Calculated properties

Within HSE06 ΔSCF on r2SCAN+rVV10 geometries, an O atom (in C4H10AlO4; bonded to O and Al) of the adsorbed product of the step O-AlMe(OiPr)* + O3 → O-Al(OiPr)(OOOMe)* (earlier: AlMe2(OiPr) monomer binds at O-H and loses Me as CH4) on α-cristobalite SiO2(101) with 4.9 single silanols per nm² (coverage 0.61 per nm²) (remark: not checked against measurements; the product may have lower forms; less sure, as electrons probably drifted into a level that the hole pulls down) is found to have an O 1s core-electron binding energy shift (ΔCEBE) relative to O bound to O in an isolated O3 molecule of -3.21 eV.

Within HSE06 ΔSCF, an O atom (bonded to 2 Si at 1.63 to 1.64 Å with an angle of 125°; 2.5 Å from the defect's centre; 1.1 Å into the amorphous SiO2 from the interface) at interstitial H (charge +1; 1.4 Å into the Si from the interface) in a stack of SiO2 on Si(110) (remark: atoms' shifts narrowly missed their lab check; one small model of the interface) is found to have an O 1s binding energy shift relative to the average inside the defect-free amorphous SiO2 of -0.28 eV.